Simulation summary

Calculations on the gas-phase dissociative ionization e⁻ + BMe2(OAc) → BMe(OAc)⁺ + CH3 + 2 e⁻ with r2SCAN-D4//ωB97X-D3(BJ) (remark: not checked against measurements) yield a 0 K thermochemical threshold energy of 9.80 eV.
With RPBE on r2SCAN+rVV10 geometries, we obtain for one W atom on free-standing pristine monolayer h-BN, at 6% biaxial tension (remark: not checked against measurements; assumes that the spin changes freely) a cross-layer diffusion barrier starting at the landing site of 2.20 eV.
With PBEsol on HSE06 geometries, we obtain for the mean line of the regular Ge atoms inside the Si0.5Ge0.5 in a stack of HfO2/SiO2 on Si0.5Ge0.5(001) strained to Si (remark: one small model of the interface; the alloy is an ordered stand-in) a standard deviation of the initial-state Ge 2p core-level shift across atoms of 0.04 eV.
Calculations on the gas-phase reaction Si(CH3)3(N(CH3)2) + Si(OCH3)(OSiH3)3 → Si(CH3)3(OSi(OSiH3)3) + N(CH3)3 (second reactant: a molecular model of a methoxy group; surface modeled: silica) with transition-state theory with Eckart tunneling on ωB97M-V//ωB97X-D3(BJ) (remark: not checked against measurements) yield a log10(k∞/k_coll) at 100 °C of -45.0, a log10(k∞/k_coll) at 200 °C of -37.3, a log10(k∞/k_coll) at 300 °C of -32.3 and a log10(k∞/k_coll) at 400 °C of -28.7.
Calculations on [FeCl4]⁻(aq) (tetrahedral, sextet) with B3LYP-D4/C-PCM with no outer waters yield a bond distance between Fe and Cl of 2.231 angstrom.
With r2SCAN+rVV10, we obtain for ZrO2:Al,Ga (P21/c monoclinic), Al on 3.12% and Ga on 3.12% of cation sites, compensating vacancies on 1.56% of O sites (stress-free, one quasi-random Zr30AlGaO63 cell) a mean Born charge of aluminum of 3.50 e, a mean Born charge of zirconium of 5.25 e, a mean Born charge of gallium of 3.34 e and a mean Born charge of oxygen of -2.61 e.
Calculations on a C atom (in C3H9Si; bonded to 3 H and Si, and to La of the surface) of the adsorbed product of the step SiMe3(NMe2) → SiMe3* + NMe2* on clean (0001) surface of hexagonal La2O3 (coverage 0.83 per nm²) with HSE06 ΔSCF on r2SCAN+rVV10 geometries (remark: its lab check passed, but had no case like this; the product may have lower forms; a little less sure, as it converged slowly) yield a BE(C 1s) relative to E_vac of the surface prior to adsorption (single-line experimental calibration) of 288.94 eV.
Calculations on an F atom (bonded to Ge of the surface; F-surface Ge 1.77 Å) of reacted XeF2 (split into Xe (with no bond to the surface) and 2 × F (on Ge)) on bare Ge(100), with buckled dimers (p(2×2)) (coverage 0.78 per nm²) with r2SCAN ΔSCF on r2SCAN+rVV10 geometries (remark: its lab check passed, but had no case like this; other products may be lower) yield a BE(F 1s) relative to E_vac of the surface prior to adsorption (single-line experimental calibration) of 688.48 eV.
Calculations on an In atom (bonded to 5 O; 2.60 Å from the defect) at interstitial H (charge -1; as H on metal; nearest metals Zn at 1.5 Å, Ga at 2.1 Å, In at 2.6 Å, In at 3.2 Å and Ga at 3.5 Å) in amorphous indium gallium zinc oxide with an atomic ratio of In:Ga:Zn = 2:1:1 with r²SCAN (remark: not checked against measurements; a learned potential made the glass; usually not the lowest form at this charge; without the cell's charged background, about 0.2 eV higher per unit of positive charge; with the core hole its sign may differ) yield an initial-state ΔBE(In 1s) vs. the In mean in the defect-free film of 0.37 eV and an In 1s binding energy shift in the initial-state approximation, relative to the same atom without the defect of -0.03 eV.
With r2SCAN+rVV10, we obtain for one N2 molecule in a-SiO2 after densification (remark: not checked against measurements; the glass is a bond-switching model) a median activation energy of permeability for 5 model cells (peak of the lowest-barrier path across the glass, gas-phase reference) of 2.02 eV, a ZPE-corrected Ea for permeation (energy maximum on the lowest-barrier route through the amorphous solid, relative to the free gaseous permeant, median of 5 cells) of 2.09 eV, an overall diffusion barrier along the optimal minimum-energy path (MEP) through the glass, referenced to the lowest-energy site (5-cell median) of 1.99 eV and a ZPVE-corrected diffusion energy barrier (top of the easiest percolation path through the glass, lowest-energy site taken as zero, median over 5 cells) of 2.01 eV.
With r2SCAN+rVV10, we obtain for vacancy-compensated Sc-doped Pca2₁ ZrO2, Sc on 6.25% of cation sites and vacancies on 1.56% of O sites (stress-free, one quasi-random Zr30Sc2O63 cell) a crystallographic density of 5.871 g/cm³ and an effective polar phonon frequency of 304 cm-1.
Calculations on the etch step (*N)2SiF2 + HF(g) → (*N)SiF3 + *NH (HF breaking the Si-N back bond, with a neighbouring group of the surface as the proton's relay; once the site has reacted with 1 HF) on amorphous Si3N4 with 4.3 NH2 and 4.3 NH per nm² (at the Si that starts bonded to F at 1.59, F at 1.61, N at 1.73 and N at 1.75 Å, whose 1.73 Å bond breaks, 1.16 nm² cell) with r2SCAN+rVV10 (remark: its edge-sharing tetrahedra may be unusually reactive; one patch of a glass that a learned potential made; one site of one small amorphous model; the product has a lower form; the surface is metastable, as it has a lower form) yield a change in outward dipole moment per cell from the initial surface to the adsorbed products of -0.01 e Å.
Calculations on a single Rh adatom on a 2-ML pseudomorphic Cu film on Rh(111) with RPBE (remark: the same calculation in r2SCAN+rVV10 missed its lab check on metal adatoms; the program warned about an electronic state; the added element's arrangement is assumed) yield an adatom binding energy relative to the free atom (negative = bound) of -3.150 eV.
With r2SCAN+rVV10, we obtain for wurtzite AlN co-doped with Mg (16.7% of cation sites) and V (8.33% of cation sites) (stress-free, one quasi-random Al36Mg8V4N48 cell) (remark: not checked against measurements) a unit-cell edge length a of 3.154 angstrom and a cell parameter c of 5.005 angstrom.
With ωB97X-D3(BJ), we obtain for an intermediate of the gas-phase ligand exchange Ir(CH2CHCH2)(CO)3 + Si2H6 → IrH(CO)3 + CH2CHCH2SiH2SiH3 (singlet, whose only reacting bonds are the old Ir-C and the new Ir-H) a d(Si–C) for the bond formed by the reaction of 3.06 angstrom and a Si-C Mayer bond order (bond formed by the reaction) of 0.10.
With r2SCAN+rVV10, we obtain for polar orthorhombic (Pca21) ZrO2 with Gd on 6.25% of the cation sites, Ce on 3.12% of the cation sites and compensating vacancies on 1.56% of the O sites (stress-free, one quasi-random Zr29Gd2CeO63 cell, single domain, axis 1 the long one and 3 along the polarization as counted from fluorite) (remark: not checked against measurements) an elastic stiffness constant C44 of 79 GPa, an elastic stiffness constant C55 of 75 GPa and an elastic stiffness constant C66 of 105 GPa.
With ωB97M-V//ωB97X-D3(BJ), we obtain for the gas-phase dissociative ionization e⁻ + CoCp(C2H4) → Co(C2H4) + Cp⁺ + 2 e⁻ (remark: not checked against measurements; a ground state's spin is unsure; spin-contaminated) a 0 K thermochemical threshold energy of 12.28 eV.
With r2SCAN-D4//ωB97X-D3(BJ), we obtain for the gas-phase reaction Hf(CH3)2Cp2 + cyclo[NHSiH2NHSiH2] → Hf(cyclo[NSiH2NHSiH2])(CH3)2Cp + CpH (second reactant: a molecular model of a silazane ring of two Si; surface modeled: silicon nitride) (remark: not checked against measurements; a structure keeps a stray imaginary mode) an activation enthalpy at 298 K relative to the separated reactants on the singlet surface of 106.2 kJ mol⁻¹.
Calculations on the reaction dmbd* → CH3C(CH)C(CH2)CH3* + H* on Ru(0001) (dmbd: 2,3-dimethylbutadiene) with RPBE//rev-vdW-DF2 (remark: not checked against measurements) yield an energy change of the surface reaction, each species adsorbed on its own of -0.39 eV.
With transition-state theory on PBEsol with r2SCAN+rVV10's prefactor, we obtain for an isolated Cu adatom on Mo(110) with 25% Ag in the top layer (remark: not checked against measurements; the added element's arrangement is assumed) a single-path hopping rate in the most favorable direction at 25 °C of 92 s⁻¹, a single-path hopping rate in the most favorable direction at 100 °C of 11000 s⁻¹, a single-path hopping rate in the most favorable direction at 250 °C of 2.6e+06 s⁻¹ and a single-path hopping rate in the most favorable direction at 400 °C of 5.5e+07 s⁻¹.
With ωB97M-V//ωB97X-D3(BJ), we obtain for gaseous Rh(thd)(CO)2 (name: dicarbonyl(2,2,6,6-tetramethyl-3,5-heptanedionato)rhodium) an energy change of the cation on relaxation from the neutral geometry of -0.33 eV.
With r²SCAN, we obtain for a Zn atom (bonded to 3 O; to 4 O without the defect; 3.77 Å from the defect) at an O vacancy holding one H (charge -1; as H on metal; the missing O was bonded to 1 In, 1 Ga and 1 Zn; nearest metals Zn at 1.8 Å, In at 1.8 Å, In at 2.8 Å, In at 2.9 Å and Ga at 3.1 Å) in amorphous indium gallium zinc oxide with an atomic ratio of In:Ga:Zn = 4:2:3 (remark: such values missed their lab check; a learned potential made the glass; metals trap two of the electrons, and in HSE06 such forms are almost never as stable as charge +1) a ⁶⁷Zn C_Q of 47.4 MHz and a ηQ of 0.69.
Calculations on a C atom (bonded to 3 H and Si; C-Si 1.86 Å; one of 5 alike) of intact adsorbed SiMe3(NHSiMe3) on bare a-InGaZnO4 (coverage 0.86 per nm²) with PBEsol ΔSCF on r2SCAN+rVV10 geometries (remark: its lab check passed, but had no case like this; one small patch, and a learned potential made the glass; a bond of the surface opens) yield a BE(C 1s) relative to E_vac of the surface prior to adsorption (single-line experimental calibration) of 289.89 eV.
With r2SCAN+rVV10//rev-vdW-DF2, we obtain for the reaction cyclo[CH2CHCHCHCHCH]* → C6H6* + H* on Si-terminated tetragonal MoSi2(112) (remark: not checked against measurements) an energy change of the surface reaction, each species adsorbed on its own of -0.26 eV.